Calculated properties

Nb2W [I4/mmm, no. 139] / DFT-HSE06 / density of states within about 0.2 eV of the Fermi level: 0.827 states/eV per atom / mean Fermi velocity: 6.007 10⁵ m/s
LaCoGa5 [P4/mmm, no. 123] / DFT-HSE06 / density of states within about 0.2 eV of the Fermi level: 0.295 states/eV per atom / shear modulus (Hill average): 59.80 GPa / Young's modulus (Hill average): 145.6 GPa / elastic constant C11: 177.0 GPa / elastic constant C12: 38.87 GPa / elastic constant C13: 41.28 GPa
Y4CS2 [Cmmm] / DFT-PBEsol / density of states within about 0.2 eV of the Fermi level: 0.565 states/eV per atom / shear modulus (Hill average): 54.00 GPa / Young's modulus (Hill average): 133.4 GPa / Poisson's ratio (Hill average): 0.235 / longitudinal speed of sound in a polycrystal: 5.779 km/s / transverse speed of sound in a polycrystal: 3.400 km/s
ordered Hf0.5Ti0.5NiGe2 [P4mm, no. 99] / DFT-PBEsol / density of states within about 0.2 eV of the Fermi level: 0.691 states/eV per atom
AlB2-type TiB2 [P6/mmm], -1.5% uniaxial strain along [11-20] / MS1 / density of states within about 0.2 eV of the Fermi level: 0.133 states/eV per atom / energy relative to the unstrained cell: 4.012 meV/atom / uniaxial stress, positive in tension: -9.997 GPa
Mo3Co2Ni [P-6m2, no. 187] / vdW-DF-cx / density of states within about 0.2 eV of the Fermi level: 1.076 states/eV per atom / spin polarisation near the Fermi level: -4.98 % / largest spin moment on one atom: 0.418 μB
Ti2MoAl2 [C2/m, no. 12] / AM05 / density of states within about 0.2 eV of the Fermi level: 0.693 states/eV per atom
ordered In0.6Al0.4Sb0.6As0.4 [R3m, no. 160], at 1.5 GPa / AM05 / density of states within about 0.2 eV of the Fermi level: 0.034 states/eV per atom
NbRu3Co2 [P-6m2] / rMS-RPBEl / density of states within about 0.2 eV of the Fermi level: 1.021 states/eV per atom / spin polarisation near the Fermi level: 10.28 % / largest spin moment on one atom: 1.336 μB
RhPdCuAl [F-43m] / DFT-PBEsol / density of states within about 0.2 eV of the Fermi level: 0.281 states/eV per atom / mean Fermi velocity: 6.220 10⁵ m/s / shear modulus (Hill average): 81.57 GPa / Young's modulus (Hill average): 215.4 GPa / elastic constant C11: 266.9 GPa / elastic constant C12: 166.6 GPa
Pd7Tl [I4/mmm, no. 139] / r²SCAN+SOC / density of states within about 0.2 eV of the Fermi level: 1.251 states/eV per atom
NbVSi [P4/nmm, no. 129] / PBEsol+SOC / density of states within about 0.2 eV of the Fermi level: 0.539 states/eV per atom